First-principles data

Crystal  Space group  System  Method  Remark  Result
orthorhombic Ba2BiSb2  Immm, No. 71  relaxed using the r2SCAN functional, a the shortest axis and c the longest  r²SCAN + spin-orbit coupling + Boltzmann transport with a constant mean free path  the same calculation in r2SCAN missed its lab check; without dispersion, so weakly bound layers or chains may lie too far apart; a component's sign depends on the scattering that is assumed; so anisotropic that a polycrystal's value can lie far from the mean  ordinary R_H (B ∥ a, B → 0, 295 K) -17.8 ×10⁻¹⁰ m³/C; ordinary R_H at 295 K (H ∥ b, low-field limit, negative if electron-like) -9.70 ×10⁻¹⁰ m³/C; low-field ordinary Hall coefficient R_H at 295 K for B ∥ c 7.63 ×10⁻¹⁰ m³/C; 295 K ordinary Hall coeff. (low field, avg. over directions, − for electrons, + for holes) -6.64 ×10⁻¹⁰ m³/C
a-Al2O3-coated a-InGaZnO4  -  Al atom (bonded to 4 O at 1.78 to 1.83 Å; 2.2 Å from the defect's centre; 1.2 Å into the amorphous Al2O3 from the interface) at an O vacancy (charge +2; 0.4 Å into the amorphous Al2O3 from the interface) in a stack  PBEsol ΔSCF on HSE06 geometries  atoms' shifts narrowly missed their lab check; one small model of the interface; includes a wider rearrangement of the stack; atoms move off their sites; the frozen core made Al's shifts 12% off in test molecules  change in the same atom's Al 2p binding energy on introducing the defect 0.40 eV; initial-state Al 2p binding energy shift relative to the same atom in the defect-free structure 0.43 eV; ΔE_B^final(Al 2p), screening term only, vs. the same atom without the defect -0.03 eV
2H-WS2  P6_3/mmc, No. 194  interstitial F  r²SCAN+rVV10  -  Bader charge of the F atom in charge state -1 -0.72 e
bare Mo(110) against SiOCH (modelled by methylated amorphous SiO2 with 2.8 Si-CH3 and 1.4 OH per nm²)  -  initial uptake of bis(ethylcyclopentadienyl)ruthenium after the inhibitor acetic acid (100 Pa; a full layer wherever it stays), at 10 Pa precursor  transition-state theory on rev-vdW-DF2//r²SCAN+rVV10 (no better than guessing on published processes)  this method missed its lab check on sticking probabilities; first steps on ideal surfaces, not a film's selectivity; one patch of a glass that a learned potential made; the slab may have a lower form; this approach missed its lab check on selectivity  orders of magnitude by which uptake on Mo(110) is faster than on SiOCH at 150 °C 15.4
a 5-layer stack of BN in Ab Ca Bc Ab Ba stacking  -  sites lettered from the bottom, anions in capitals  r²SCAN+rVV10  -  interplanar spacing across the van der Waals gap between layers 1 and 2 from the bottom 3.277 Å; interplanar spacing across the van der Waals gap between layers 2 and 3 from the bottom 3.264 Å; interplanar spacing across the van der Waals gap between layers 3 and 4 from the bottom 3.261 Å; interplanar spacing across the van der Waals gap between layers 4 and 5 from the bottom 3.285 Å
polar o-Hf0.5Zr0.5O2 with 6.25% of the cations replaced by Ce  -  fully relaxed, one Hf15Zr15Ce2O64 SQS, uniform switching through the tetragonal P4_2/nmc structure  r²SCAN+rVV10  this method missed its lab check; real films switch at far lower fields  ideal coercive field from the steepest point of the switching energy profile, forward 12.4 MV/cm; E_c,int from the path's maximum slope, backward direction 12.1 MV/cm
gaseous SiBr3⁺  -  singlet, cation of: tribromosilyl radical  ωB97X-D3(BJ)  -  ω_harm (mode 1 of 6, numbered by increasing wavenumber) 115 cm-1; ω_harm (mode 2 of 6, numbered by increasing wavenumber) 115 cm-1; ω_harm (mode 3 of 6, numbered by increasing wavenumber) 205 cm-1; ω_harm (mode 4 of 6, numbered by increasing wavenumber) 285 cm-1; ω_harm (mode 5 of 6, numbered by increasing wavenumber) 627 cm-1; ω_harm (mode 6 of 6, numbered by increasing wavenumber) 628 cm-1
P21/c monoclinic ZrO2 with 6.25% Al and 6.25% Y cation-site substitution and 3.12% compensating O-site vacancies  -  relaxed lattice parameters and positions (zero stress), one Zr28Al2Y2O62 SQS, no configurational averaging  r²SCAN+rVV10  -  ⟨Z*⟩ of Al 3.32 e; ⟨Z*⟩ of Zr 5.21 e; ⟨Z*⟩ of Y 3.93 e; ⟨Z*⟩ of O -2.59 e